Calculated properties

We ran r2SCAN with semicore states on a Ga atom (bonded to 4 O at 1.81 to 1.86 Å) in amorphous InGaZnO4 (cooled at 270 K/ps) (defect-free, quenched sample 8) (remark: such values missed their lab check; a learned potential made the glass) and found that its quadrupole coupling C_Q of ⁷¹Ga is -14.9 MHz.